Within rVV10, ZrTiSe2Te2 (space group P3m1) is found to have a frequency of the lowest Γ-point optical mode (negative values denote imaginary frequencies) of 24.67 cm^-1.
Within PET-OMat-S (machine-learned potential), Cd2PdY3 (space group #123) is found to have a modulus of rigidity (Hill average) of 24.86 GPa, a Hill Young's modulus E_H of 66.13 GPa, a C11 of 91.24 GPa, a C12 of 51.85 GPa, a C13 of 54.06 GPa and a C33 of 81.00 GPa.